DFT results

At the r2SCAN meta-GGA level, a H–N defect pair (Hᵢ–N_O) in theta-Al₂O₃ (ground-state structure at each charge state q) (remark: the pair may not be bound; not checked against measurements) shows a lowest principal value of the force dipole tensor at defect charge q = +2, Fermi level at the top of the valence band (positive when it dilates the crystal) of -6.2 eV, a middle eigenvalue of the elastic dipole tensor, charge state +2, EF at the valence band maximum (positive for lattice expansion) of 11.1 eV and a maximum principal elastic dipole, charge +2, EF − E_VBM = 0 (positive for expansion) of 15.9 eV.

At the RPBE//r2SCAN+rVV10 level, the reaction TiI* + 3 F* → Ti vacancy + TiF3I(g) at a top Ti atom (originally bonded to 4 O and 2 F) on fluorinated anatase TiO₂(101) carrying 10.3 F/nm² (lateral cell area of 1.16 nm²) (remark: not checked against measurements) shows an etch product desorption energy of 1.13 eV.

At the harmonic transition-state theory on optB88-vdW//rev-vdW-DF2 level, the reaction Rh(C2H4)2(acac)* → Rh(C2H4)(acac)* + C2H4* on Rh(211) precovered with 4.5 Si per nm² (1.78 nm² cell, acac: acetylacetonate) (remark: the same calculation in rev-vdW-DF2 missed its lab check on clean surfaces' barriers; may be too fast, as any rise to the separated fragments isn't counted) shows a log10 of the forward rate coefficient in s⁻¹ at 200 °C of 4.8, a log10 of the forward rate coefficient in s⁻¹ at 300 °C of 6.3, a log10 of the forward rate coefficient in s⁻¹ at 400 °C of 7.3 and a log10 γ at 300 °C, γ = reaction probability per gas-surface collision of 0.0.

According to LAK with a full core hole on r2SCAN geometries, an O atom (of a hydroxyl; neighbours In at 2.13 Å (which has 6 O), In at 2.13 Å (5 O); H at 0.972 Å; 0.97 Å from the defect) at interstitial H (charge +1; as a hydroxyl; nearest metals In at 2.6 Å, In at 2.7 Å, Zn at 2.8 Å, Zn at 3.0 Å and In at 3.1 Å) in amorphous InGaZnO₄ with a low mass density of 5.53 g cm⁻³ (broadening of 1 eV, energy axis shifted so the ZnO peak matches experiment) (remark: such values missed their lab check; a learned potential made the glass) has an oxygen K-edge photoabsorption onset (defined by σ reaching 0.25 Mb) of 533.64 eV, a centre of gravity of the oxygen K-edge X-ray absorption spectrum over 528–548 eV of 539.00 eV, an energy of the 1st of 2 peaks in the oxygen K-edge X-ray absorption spectrum of 535.3 eV and an O K-edge absorption peak energy (2nd of 2 peaks) of 538.6 eV.

According to HSE06 hybrid DFT, B on Mg's site in MgO (Fm-3m) (net spin 0 μB at charge +1 and 1 μB at charge 0) has a total mass-weighted distortion ΔQ (+1/0) of 1.49 amu^½ Å and a maximum atomic displacement between charge states +1 and 0 of 0.22 angstrom.

At the r2SCAN+rVV10 level, a gain peak (mostly the wag of CH2 bonded to C and two Mo) in the infrared difference spectrum (after less before, reacting groups only, field normal to the surface, 20 cm-1 line width) of the step Et* → CH2=CH2* + H* (earlier: Et is adsorbed alone) on clean Mo(110) surface (lateral cell size 1.1 nm²) (remark: such values missed their lab check in r2SCAN+rVV10; the product may have lower forms) shows a band position (harmonic approximation) of 1038 cm-1.

According to r2SCAN-D4/SMD//B3LYP-D4, the aqueous cleavage of the Hf-N bond of Hf(NH2)3-NHHf(NH2)3 (a cluster model of a nitrogen-rich nitride of Hf) by OH⁻ (with 3 extra water molecules treated explicitly, 1 mol L⁻¹ etchant, via hydrolysis) (remark: this method missed its lab check; includes the metal's uptake of water; the metal may hold too few waters; forms with a further bridge, which can be much lower, were left out) has a relative Gibbs energy of the pre-reactive complex (25 °C, separated reactants as zero) of -333.4 kJ/mol and a ΔGTS relative to the free reactants for Hf–N bond scission at 25 °C of -287.4 kJ/mol.

At the HISS level, a Ta–Ba defect pair (Ta_Hf–Ba_Hf) in monoclinic HfO₂ (P2₁/c, No. 14) (total magnetization (μB): 1 for q = +2, 0 for q = +1) (remark: the host also self-traps holes; such barriers missed their lab check, and real ones can be far lower) shows a classical activation energy for hole capture at charge +1, from the CC diagram of 0.03 eV and a Marcus barrier height for hole trapping at the defect with charge +1 of 0.03 eV.

At the RPBE//rev-vdW-DF2 level, the dissociation step *Co(CH₂CHCH₂)(CO)₃ → *Co(CH₂CHCH₂)(CO)₂ + *CO on the (0001) facet of Co (remark: this method puts whole depositions too far uphill; a ligand is bound by another atom than usual) shows a reaction energy at infinite separation of the adsorbed species of -0.55 eV.

At the r2SCAN meta-GGA level, mode I cleavage on (100) in PbSe (Fm3̄m, No. 225) (cleaved between atomic layers 3.09 Å apart, each surface terminated by both Pb and Se) (remark: on a k-mesh that may miss the band edges) shows a computed energy gap Eg with the separation across the cleavage plane rigidly increased by 1.4 Å of 1.01 eV, a computed energy gap Eg with the separation across the cleavage plane rigidly increased by 1.9 Å of 1.01 eV, a computed energy gap Eg with the separation across the cleavage plane rigidly increased by 2.6 Å of 1.00 eV and a computed energy gap Eg with the separation across the cleavage plane rigidly increased by 3.6 Å of 1.00 eV.

At the r2SCAN+rVV10 level, WCl₅ on clean GaAs(110) (molecularly adsorbed at 0.74 per nm²) shows a net Bader charge of the adsorbate of -0.44 e, a shift in the local vacuum level above the surface upon adsorption of 0.40 eV and a magnitude of the net Hirshfeld spin moment on the adsorbate of 1.03 Bohr magnetons.

At the r2SCAN with half a core hole level, an O atom (neighbours Ga at 1.79 Å (which has 4 O), Zn at 1.99 Å (5 O), In at 2.17 Å (6 O); 3.92 Å from the defect) at an O vacancy (charge 0; the missing O was bonded to 2 In, 1 Ga and 1 Zn; nearest metals In at 1.7 Å, Ga at 1.8 Å, Zn at 2.2 Å, In at 2.4 Å and In at 3.4 Å) in amorphous InGaZnO_x (In/Ga/Zn molar ratio 3/2/1) (remark: such values missed their lab check; a learned potential made the glass) shows an O K-edge onset energy relative to that of the same atom in the defect-free cell of -0.41 eV and an O K-edge XANES centroid shift (same atom, with defect minus without) of 0.10 eV.

At the r2SCAN+rVV10//rev-vdW-DF2 level, splitting of CHNH₂* into NH₂* + CH* on the mixed aluminum/ruthenium-terminated RuAl(110) surface (remark: the same calculation in rev-vdW-DF2 missed its lab check; the slab's lower magnetic state isn't used) shows an activation energy (Ea) relative to the adsorbed reactant state of 0.42 eV.

At the ωB97M-V//r2SCAN+rVV10 level, the reaction Al* + 3 F* + 2 C2H6(g) → Al vacancy + AlF(C2H5)2(g) + 2 HF(g) at a top Al atom (originally bonded to 6 F) on six-coordinate site of α-AlF₃(011̄2) (lateral cell area of 1.92 nm²) (remark: r2SCAN+rVV10 missed its lab check on which materials etch) shows an overall ΔE per removed atom of 9.40 eV.

At the PBEsol ΔSCF on HSE06 geometries level, a C atom (bonded to 1 C at 1.47 Å and 3 Si at 1.70 to 1.97 Å; bonded to the added C; 5.5 Å into the 4H-SiC from the interface at the Si face (0001) of 4H-SiC) at interstitial C (charge -2; 6.6 Å into the 4H-SiC from the interface at the Si face (0001) of 4H-SiC) in a stack of SiO₂ on polar 4H-SiC surfaces (remark: atoms' shifts narrowly missed their lab check; one small model of the interface) shows a C 1s BE shift vs. the same atom without the defect of -2.35 eV, an initial-state C 1s binding energy shift relative to the same atom in the defect-free structure of -2.16 eV and a C 1s ΔBE, final-state part (with defect minus without, same atom) of -0.19 eV.

According to rev-vdW-DF2, MgCp2 adsorbed on bare Ta(110) (coverage 0.81 per nm², intact) (remark: partly dissociated, with a bond stretched by over 18%; at best metastable, as a reacted form is lower in r2SCAN+rVV10) has a closest bonding distance of adsorbate C to surface Ta of 2.12 angstrom.